ScSeCl in Pmmn, #59, sheet, 2 ML / r²SCAN / conduction-band effective mass: 1.65 mₑ
BiRhBr6 in C2, sheet, 3 layers / rVV10 / conduction-band effective mass: 4.17 mₑ
BeZn2S3 in Imm2 / DFT-LDA / conduction-band effective mass: 0.21 mₑ
Sn₂Cd₄SeS₇ in Pm, #6 / r²SCAN / conduction-band effective mass: 0.24 mₑ
CaBa₂GeTe₄ in P2/m, #10 / HSE / conduction-band effective mass: 0.40 mₑ
InSbS₃ in C2/m, #12, sheet, 2 ML / r2SCAN+D3(BJ) / conduction-band effective mass: 0.48 mₑ
V₂SrO₆ in C2/c, #15 / r²SCAN / conduction-band effective mass: 2.51 mₑ
Pb₄SrSe₄S in Immm, #71 / r²SCAN (remark: doubtful) / conduction-band effective mass: 0.22 mₑ
Zn₂HgBe₃Te₆ in Cm, #8 / GGA-PBEsol (remark: doubtful) / conduction-band effective mass: 0.39 mₑ
Rb2TlBr3 in Immm / TM (remark: doubtful) / conduction-band effective mass: 1.08 mₑ
Lu4ZrTi3O14 in R-3m / optB88-vdW / conduction-band effective mass: 0.93 mₑ
Ga₃AlMg₂Ge₂N₈ in Cm, #8 / r²SCAN / conduction-band effective mass: 0.19 mₑ
Ra2TeF2 in I4/mmm / r2SCAN+D3(BJ)-ATM / conduction-band effective mass: 0.66 mₑ
Re₂SSeTe₂ in P1̄, #2, sheet, 2 ML / optB88-vdW / conduction-band effective mass: 1.66 mₑ
Cd₅Zn₃Hg₂S₄Se₆ in Cm, #8 / GGA-PBEsol (remark: doubtful: the gap is so narrow that the bands may be inverted) / conduction-band effective mass: 0.04 mₑ
BiCaKI₆ in P312, #149 / r²SCAN / conduction-band effective mass: 1.05 mₑ